Computed values

According to RPBE ΔSCF on r²SCAN+rVV10 geometries, a C atom (bonded to H and 2 C) of intact adsorbed Pt(MeCp)Me3 on Ru(0001) with one hcp-bound O atom per four top-layer Ru atoms (2×2 periodicity) (adsorbed at an areal density of 0.99/nm²) (remark: its lab check passed, but had no case like this; partly dissociated, with a bond stretched by over 18%) has a core-level C 1s binding energy (from the Fermi level, calibrated to one measured line) of 283.32 eV.

At the r²SCAN ΔSCF on r²SCAN+rVV10 geometries level, a C atom (in C6H20N3Sn, which has no bond to the surface; bonded to 3 H and N; one of 6 alike) of reacted Sn(NMe2)4 (split into C6H20N3Sn (with H2 from the slab, with no bond to the surface) and C2H7N (with H from the slab, with no bond to the surface)) on TiN(111) covered by 2/3 ML O + 1/3 ML OH, both on the N sites that continue the bulk lattice (adsorbed at an areal density of 1.08/nm²) (remark: its lab check passed, but had no case like this; an idealized termination; other products may be lower; the hole is probably overscreened in this small cell) shows a core-level C 1s binding energy (from the Fermi level, calibrated to one measured line) of 286.56 eV.